Calculated properties

With HSE06, we obtain for interstitial K in h-BN [P63/mmc] (with the pure elements as reservoirs) (remark: a lower state may be missing; not checked against measurements) a ΔH_f (E_F = E_VBM + E_g/2) of 2.49 eV, a q minimizing the formation energy E_f(q) at E_F = E_g/2 above the VBM of 1 e, a formation energy at the VBM for charge state +1 of -0.27 eV and a formation energy at the VBM for charge state 0 of 4.81 eV. With a collision-limit estimate on PBE0-D3(BJ), we obtain for the gas-phase reaction SeH(iBu) → SeH + iBu (remark: not checked against measurements) an upper-bound log10 k(p→∞) at 200 °C, with k in s⁻¹ of -10.7, an upper-bound log10 k(p→∞) at 300 °C, with k in s⁻¹ of -5.6 and an upper-bound log10 k(p→∞) at 400 °C, with k in s⁻¹ of -2.1. Calculations on the reaction Zr(acac)3* + F* + Sn(acac)2(g) → Zr(acac)4* + SnF(acac)(g) at a top Zr atom (originally bonded to already come out onto the surface, 6.4 Å from its site, and has 6 F) on fluorinated m-ZrO2(-111), F areal density 18.0 × 10¹⁴ cm⁻² (in a rebuilt form of the surface, 1.33 nm² cell) with RPBE//r²SCAN+rVV10 (remark: not checked against measurements; a state may be metastable; crowded by its periodic images; includes a rearrangement of the surface; the surface has many rebuilt forms, and lower ones may exist; the surface is metastable, as it has a lower form) yield a reaction energy of ligand uptake of 0.67 eV. Calculations on Pt5AgSi [P4/mmm] (r2SCAN structure) with PBEsol yield a (ρ₀λ)_a, constant mean free path of 8.15 ×10⁻¹⁶ Ω m², a ρ₀λ product along c (constant mean free path approximation) of 8.30 ×10⁻¹⁶ Ω m² and a ρ×λ figure of merit (constant mean free path, from the isotropic average of the conductivity tensor) of 8.20 ×10⁻¹⁶ Ω m². Calculations on gaseous Nb(NtBu)(NEt2) (name: (tert-butylimido)(diethylamido)niobium) with binary-encounter-Bethe (BEB) theory on Hartree-Fock orbitals with an ωB97M-V threshold (remark: not checked against measurements; Hartree-Fock's electronic state may differ from DFT's; a ground state's spin is unsure) yield a total electron-impact ionization cross section at 50 eV of 29.2 Å², a total electron-impact ionization cross section at 70 eV of 30.9 Å², a total electron-impact ionization cross section at 100 eV of 30.0 Å², a total electron-impact ionization cross section at 200 eV of 23.8 Å², a total electron-impact ionization cross section at 500 eV of 13.9 Å² and a total electron-impact ionization cross section at 1000 eV of 8.43 Å². Calculations on an N-Ga3 dangling bond near the polar Al0.25Ga0.75N/SiO2 interfaces (d = 1.1 Å into Al0.25Ga0.75N, interface 2: N-polar Al0.25Ga0.75N(000-1)/SiO2) with HSE06 (remark: one site in one model) yield a net spin moment, q = 0 of 1 Bohr magnetons, a N–Ga bond length, the shortest bond of the N atom, in charge state 0 of 1.903 Å, an IAO partial charge on N (charge state 0) of -0.58 e and a largest atomic Hirshfeld spin population, on N, charge state 0 of 0.74 Bohr magnetons. With r²SCAN+rVV10, we obtain for a Si dangling bond (backed by three Si) near the interface of HfO2/SiO2 on Si(001) (0.6 Å into the Si from interface 4, the lower (001) face of Si against SiO2, total charge 0, reaction: Si• + H2O → Si-OH + H) (remark: one path at one site in one model; the released atom ends up bonded, not free; not checked against measurements) a barrier for the forward reaction of 1.13 eV, an activation energy of the reverse reaction of 0.87 eV and an energy of the final state relative to the initial state of 0.26 eV. Calculations on the antipolar Pbca phase of HfO2 with 12.5% of the cations replaced by La, another 6.25% by Ce and 3.12% of the O atoms removed for charge compensation (stress-free, one quasi-random Hf26La4Ce2O62 cell) with HSE06 on r²SCAN+rVV10 geometries (remark: not checked against measurements; the polar phase is strongly distorted) yield a top of the occupied states relative to that of the polar Pca2_1 phase, anion-aligned of -0.13 eV and a ΔE_C relative to the polar Pca21 phase (aligned at the anions) of 0.33 eV. With r²SCAN+rVV10, we obtain for a single Cu adatom on bare MgO(100) a nearest-neighbor O distance at the lowest-energy site of 1.91 Å, an adatom height at the lowest-energy site, relative to the outermost atom of the clean surface of 1.96 Å, a Bader charge at the preferred adsorption site of -0.15 e and an abs(m_s) of the adatom from Hirshfeld partitioning, lowest-energy adsorption site of 0.77 Bohr magnetons. With RPBE + transition-state theory with r²SCAN vibrations, we obtain for Co1 Si2 [Fm-3m] (0.2 at.% excess Co) (remark: the same calculation in r2SCAN missed its lab check on diffusion in compounds; a lower path may exist) an activation energy for net-transport (not tracer) diffusion of Co at 300 °C of 2.32 eV. With r²SCAN ΔSCF on r²SCAN+rVV10 geometries, we obtain for an F atom (in F5Mo; bonded to Mo, and to Ru of the surface; F-Mo 2.11 Å, F-surface Ru 2.16 Å; one of 2 alike) of the adsorbed product of the step MoF6 → MoF5* + F* on pristine ruthenium (0001) substrate (coverage 0.99 per nm²) (remark: its lab check passed, but had no case like this; the product may have lower forms) a binding energy of the F 1s photoemission line (zero at the Fermi level, calibrated using one measured line) of 683.33 eV. With r²SCAN-D4/SMD//B3LYP-D4, we obtain for the scission of the Si-N bond of Si(NH2)2F-NHSiH3 (a Si3N4 model cluster) by HF2⁻ in aqueous solution (4 further explicit waters, etchant at 1 mol/L, a second alternative to the lowest path found, associative path) (remark: this method missed its lab check; ωB97M-V's Si-N barriers are far below those from measured etch rates) a maximum Gibbs energy rise from the reactants or any minimum to a later transition state at 25 °C of 47.3 kJ/mol.